Simulation summary

## Ti2PI (P-6m2, #187)
GGA-PBE results
ΔEf: -0.65 eV atom⁻¹

## ordered PbS0.25Se0.75 (Pmm2, #25)
rev-vdW-DF2 results
volume: 28.7 A^3/atom

## K2SnGeSb2 (P3m1, #156), (1,1) superlattice
r2SCAN meta-GGA results
volume: 34.5 A^3/atom

## Ba2TaSnO6 (Fm-3m), 1 + 1 superlattice
MACE-MPA-0 (machine-learned potential) results
bulk modulus: 91 GPa

## AgPd (P3m1), 2 + 2 superlattice
revPBE results
remark: doubtful
density of states within about 0.4 eV of the Fermi energy: 0.726 states/eV per atom

## GaSe, sheet, two layers, parallel, Se over Se
MACE-MPA-0+D3(BJ) (machine-learned potential) results
interlayer binding energy Eb of the two sheets: 0.168 J/m2

## SnGe3Se2S2 (Pm, #6), (1,1) superlattice
GGA-PBEsol results
computed VBM–CBM gap: 0.00 eV

## Ru4Zn2SnGe (P4/mmm, #123), (1,1) superlattice
BLYP results
density of states within about 0.4 eV of the Fermi energy: 1.041 states/eV per atom

## Sr4As2O (I4/mmm, #139)
r2SCAN meta-GGA results
average electron effective mass: 0.29 m₀

## ZnCdHg2S4 (Pm, #6), (1,1) superlattice
GGA-PBEsol results
ΔEf: -0.43 eV atom⁻¹

## FeCoPt (I4mm)
MACE-MPA-0 (machine-learned potential) results
ΔEf: -0.09 eV atom⁻¹

## TaNbCN (P-6m2), 2 + 2 superlattice
MS2 results
density of states within about 0.4 eV of the Fermi energy: 0.472 states/eV per atom

## Mg2TlInH6 (P4/mmm, #123), (1,1) superlattice
DFT-LDA results
computed VBM–CBM gap: 0.00 eV

## KLiTe (P4/nmm)
GGA-PBEsol results
remark: doubtful
directionally averaged hole effective mass (harmonic mean): 0.609 m₀

## Al2Ga2PAs2Sb (Cm, #8), (2,2) superlattice
r2SCAN meta-GGA results
average electron effective mass: 0.12 m₀

## Cr2S2Se, freestanding sheet, bilayer, parallel stacking, S above subsurface S
PBE+D3(BJ) results
density of states within about 0.2 eV of the Fermi energy: 0.669 states/eV per atom
spin polarization near the Fermi level: 14.13 %
highest spin magnetic moment among all atomic sites: 2.260 μ_B

## BiSbSeTe2, sheet, two layers, turned 180°, Te over Sb
PBE+D3(BJ) results
remark: doubtful
E_vac − E_VBM: 4.86 eV

## FeMo (Pm-3m, #221), (1,1) superlattice
GGA-PBE results
magnetic moment per atom: 0.96 Bohr magnetons per atom

## Cd3ZnS2Se2 (Pm, #6)
r2SCAN meta-GGA results
computed VBM–CBM gap: 1.07 eV

## Ta2SnPbS4 (P-3m1, #164), (1,1) superlattice
RPBE results
remark: doubtful: it includes the strain energy of another functional's geometry
ΔEf: -0.74 eV atom⁻¹

## GeSe, freestanding sheet, 180°-twisted bilayer with Ge in the hollow position
DFT-LDA results
remark: doubtful
CBM depth below vacuum: 4.67 eV

## SnS2, freestanding sheet, bilayer, parallel stacking, S above subsurface S
PBE+D3(BJ) results
interlayer binding energy Eb of the two sheets: 0.309 J/m2

## CoPdBiAs (Pmm2, #25)
GGA-PBEsol results
volume: 17.7 A^3/atom

## Hf2CN (P4/mmm), 3 + 3 superlattice
GGA-PBE results
ρ_calc: 13.12 g/cm^3
average nearest-neighbor distance: 2.264 Å
length of lattice vector a: 3.245 Å
unit cell dimension c: 13.81 Å
average distance d_avg from N to the 6 nearest atoms: 2.301 Å
average distance d_avg from C to the 6 nearest atoms: 2.294 Å

## PtNiSe2, freestanding sheet
DFT-LDA results
remark: doubtful: it includes the strain energy of another functional's geometry
ΔEf: -0.14 eV atom⁻¹

## CdHgSTe (R3m, #160)
GGA-PBE results
ρ_calc: 6.266 g/cm^3
average nearest-neighbor distance: 2.664 Å
length of lattice vector a: 4.451 Å
unit cell dimension c: 21.90 Å
average distance d_avg from Te to the 4 nearest atoms: 2.829 Å

## CsSnClIBr (P4/mmm, #123), (2,2) superlattice
GGA-PBEsol results
remark: doubtful: it includes the strain energy of another functional's geometry
ΔEf: -1.30 eV atom⁻¹

## VNbCN (Pm, #6)
DFT-LDA results
density of states within about 0.4 eV of the Fermi energy: 0.605 states/eV per atom

## ordered Al0.5Ga0.5N (P3m1, #156), (1,1) superlattice
GGA-PBEsol results
ρ_calc: 4.741 g/cm^3
average nearest-neighbor distance: 1.909 Å
length of lattice vector a: 3.146 Å
unit cell dimension c: 5.096 Å
average distance d_avg from Ga to the 4 nearest atoms: 1.940 Å
average distance d_avg from Al to the 4 nearest atoms: 1.904 Å

## InTe, freestanding sheet
DFT-LDA results
E_vac − E_VBM: 5.54 eV

## Co2Ni2SiGe3 (P1), 2 + 2 superlattice
GGA-PBEsol results
density of states within about 0.4 eV of the Fermi energy: 0.371 states/eV per atom

## H2CaCdO2Cl2 (P3m1, #156), (1,1) superlattice
GGA-PBE results
Debye temperature derived from elastic moduli: 254.9 K